Calculated properties

Calculations on a tetragonal GdFe2Si2(101) slab (#139) (terminated by a half layer of Gd over Fe) with DFT (r2SCAN) yield a direction-averaged surface stress (tensile positive) of 0.0 N/m.

With DFT (r2SCAN), we obtain for a hexagonal LaMgCu2(10-10) slab (#194) (terminated by a half layer of Mg over LaCu2) a direction-averaged surface stress (tensile positive) of 1.6 N/m.

With DFT (r2SCAN), we obtain for an orthorhombic Li3RhH6(101) slab (#62) (terminated by H (out of LiH) over Li, Li (out of LiH) and 2 H) a direction-averaged surface stress (tensile positive) of 0.1 N/m.

With DFT (r2SCAN), we obtain for an orthorhombic CoSi2(100) slab (#64) (terminated by a half layer of Si over Co) a direction-averaged surface stress (tensile positive) of 2.2 N/m.

Calculations on a monoclinic ScPd2Zn2(110) slab (#12) (terminated by a half layer of Sc over Zn) with DFT (r2SCAN) yield a direction-averaged surface stress (tensile positive) of 1.3 N/m.

With DFT (r2SCAN), we obtain for the (010) surface of LaMg5Ir2 (Immm) (ending in 2 Mg over LaMgIr2) a direction-averaged surface stress (tensile positive) of 1.4 N/m.

With DFT (r2SCAN), we obtain for a tetragonal Ti4TaN4(001) slab (#87) (terminated by Ti4TaN4 over Ti4TaN4) a direction-averaged surface stress (tensile positive) of 3.2 N/m.

Calculations on an orthorhombic NbPtB(100) slab (#63) (terminated by NbPtB over NbPtB) with DFT (r2SCAN) yield a direction-averaged surface stress (tensile positive) of 1.5 N/m.

Calculations on the (101) surface of HoRuSi (Pnma) (ending in Ho over HoSi) with DFT (r2SCAN) yield a direction-averaged surface stress (tensile positive) of 1.9 N/m.

With DFT (r2SCAN), we obtain for the (10-10) surface of Sc3AsP2 (P-3m1) (ending in Sc (out of ScP) over P (out of ScP) and ScAs) a direction-averaged surface stress (tensile positive) of -0.2 N/m.

Calculations on the (010) surface of CrB-type ZrAl (Cmcm) (ending in Zr over Al) with DFT (r2SCAN) yield a direction-averaged surface stress (tensile positive) of 0.3 N/m.

With r2SCAN+rVV10, we obtain for a monoclinic ordered Bi2Te2.5Se0.5(001) slab (#12) (terminated by a half layer of Te over Te and Bi) a direction-averaged surface stress (tensile positive) of 0.1 N/m.

With DFT (r2SCAN), we obtain for an orthorhombic Ba2IrCuAl4(010) slab (#38) (terminated by Ba2IrCuAl4 over Ba2IrCuAl4) a direction-averaged surface stress (tensile positive) of 0.7 N/m.

With DFT (r2SCAN), we obtain for a cubic RbAu(100) slab (#221) (terminated by a half layer of Au over Rb) a direction-averaged surface stress (tensile positive) of -0.4 N/m.

With DFT (r2SCAN), we obtain for the (112) surface of SrPdIn4 (Cmcm) (ending in In over Pd) a direction-averaged surface stress (tensile positive) of 0.7 N/m.

Calculations on a hexagonal Sc2Fe3Si(10-10) slab (#194) (terminated by Sc2Fe over 2 Fe) with DFT (r2SCAN) yield a direction-averaged surface stress (tensile positive) of 1.2 N/m.

Calculations on a spinel ZnIn2O4(111) slab (#227) (terminated by a half layer of In over Zn) with DFT (r2SCAN) yield a direction-averaged surface stress (tensile positive) of -1.3 N/m.

Calculations on a monoclinic La6P2Te3S(100) slab (#12) (terminated by La over PTe, La, La and TeS) with r2SCAN+rVV10 yield a direction-averaged surface stress (tensile positive) of 1.1 N/m.

Calculations on a MgZn2-type NdRe2(10-10) slab (terminated by Nd2Re over 2 Re) with DFT (r2SCAN) yield a direction-averaged surface stress (tensile positive) of 2.6 N/m.

Calculations on a hexagonal Y5Ge3O(10-10) slab (#193) (terminated by Ge over Y) with DFT (r2SCAN) yield a direction-averaged surface stress (tensile positive) of 1.2 N/m.

Calculations on a monoclinic Ba2Cu3VS6(001) slab (#15) (terminated by Cu over S) with DFT (r2SCAN) yield a direction-averaged surface stress (tensile positive) of -0.1 N/m.

With DFT (r2SCAN), we obtain for an orthorhombic YPdAl2(010) slab (#63) (terminated by Y over 2 Al) a direction-averaged surface stress (tensile positive) of 0.5 N/m.

With DFT (r2SCAN), we obtain for a tetragonal SmAu2Al2(100) slab (#129) (terminated by SmAu2Al2 over SmAu2Al2) a direction-averaged surface stress (tensile positive) of 1.6 N/m.

With r2SCAN+rVV10, we obtain for a monoclinic In2Te2Se(010) slab (#9) (terminated by TeSe over In) a direction-averaged surface stress (tensile positive) of 0.0 N/m.